Calculated properties

Calculations on PdW4Si5 (P4/mmm) with r2SCAN yield a formation energy of 0.09 eV atom⁻¹.